We ran DFT (PBE) on PdAgCuSb in #156 (remark: doubtful) and found that its mean Fermi velocity ⟨v_F⟩ is 7.284 10⁵ m/s.
We ran DFT (PBE) on copper indium oxide in #166 (at 20 GPa) and found that its mean Fermi velocity ⟨v_F⟩ is 1.898 10⁵ m/s.
When L12 Cu3Ag is calculated with DFT (PBEsol) (remark: doubtful), the mean Fermi velocity ⟨v_F⟩ is 8.630 10⁵ m/s.
When L12 trinickel silicide is calculated with DFT-LDA, the mean Fermi velocity ⟨v_F⟩ is 1.696 10⁵ m/s.
We ran DFT (PBEsol) on CsSn in #63 (on the lattice of CsGe) (remark: doubtful) and found that its mean Fermi velocity ⟨v_F⟩ is 4.537 10⁵ m/s.
When Ga3Te in Fm-3m is calculated with DFT (PBEsol) (remark: doubtful), the mean Fermi velocity ⟨v_F⟩ is 8.906 10⁵ m/s.
We ran DFT (PBE) on AuAg in P-6m2 (remark: doubtful) and found that its mean Fermi velocity ⟨v_F⟩ is 12.59 10⁵ m/s and its total energy with respect to the CuPt structure type is 3.20 meV/atom.
We ran r2SCAN+rVV10 on 1T-vanadium disulfide in #164 (on the lattice of CrS2) and found that its mean Fermi velocity ⟨v_F⟩ is 1.498 10⁵ m/s and its maximum atom-resolved spin moment is 1.139 μ_B.
When PbTiCSn in #25 (at 3 GPa) is calculated with r2SCAN meta-GGA (remark: doubtful), the mean Fermi velocity ⟨v_F⟩ is 4.492 10⁵ m/s.
When MgGePBi in R3m (+1.6% uniaxial strain along [1-100]) is calculated with PBE+SOC, the mean Fermi velocity ⟨v_F⟩ is 6.625 10⁵ m/s.
We ran SCAN on B2 AuZn in Pm-3m (remark: doubtful) and found that its mean Fermi velocity ⟨v_F⟩ is 15.76 10⁵ m/s.
We ran DFT (PBE) on Zr2NTe in Pmm2 (remark: doubtful) and found that its mean Fermi velocity ⟨v_F⟩ is 2.896 10⁵ m/s.
We ran DFT (PBEsol) on YSn3 in #225 (at 3 GPa) (remark: doubtful) and found that its mean Fermi velocity ⟨v_F⟩ is 6.125 10⁵ m/s.
We ran DFT-LDA on dhcp aluminum (started as P63/mmc) (remark: doubtful) and found that its mean Fermi velocity ⟨v_F⟩ is 13.04 10⁵ m/s.
We ran LAK on PdCoOS in #160 (+2% biaxial strain in the (11-20) plane, other dimensions held) and found that its mean Fermi velocity ⟨v_F⟩ is 4.646 10⁵ m/s, its strain energy is 12.26 meV/atom and its average in-plane normal stress (+ tensile, − compressive) is 6.803 GPa.
We ran RPBE on titanium nitride in #194 (on the lattice of ZrN) (remark: doubtful) and found that its mean Fermi velocity ⟨v_F⟩ is 2.844 10⁵ m/s.
We ran DFT (PBEsol) on alpha-nickel(II) sulfide in #194 (+2% uniaxial strain along [1-100]) (remark: doubtful) and found that its mean Fermi velocity ⟨v_F⟩ is 3.494 10⁵ m/s.
We ran PBEsol+U on GdYSb2 in #166 and found that its mean Fermi velocity ⟨v_F⟩ is 6.898 10⁵ m/s and its maximum atom-resolved spin moment is 7.075 μ_B.
When PtZn in P63/mmc is calculated with revTPSS, the mean Fermi velocity ⟨v_F⟩ is 5.484 10⁵ m/s.
We ran DFT-LDA on AlCu in #123 (remark: doubtful) and found that its mean Fermi velocity ⟨v_F⟩ is 8.918 10⁵ m/s.
We ran DFT-LDA on TiSiSe2 in #25 (remark: doubtful) and found that its mean Fermi velocity ⟨v_F⟩ is 3.516 10⁵ m/s.
We ran rev-vdW-DF2 on GaBNSb in #25 (at 1.5 GPa) (remark: doubtful) and found that its mean Fermi velocity ⟨v_F⟩ is 7.496 10⁵ m/s.
We ran DFT (PBEsol) on TiVSi2 in #47 (remark: doubtful) and found that its mean Fermi velocity ⟨v_F⟩ is 3.642 10⁵ m/s.
When L12 LuAl3 in Pm-3m is calculated with r2SCAN meta-GGA (remark: doubtful), the mean Fermi velocity ⟨v_F⟩ is 8.143 10⁵ m/s.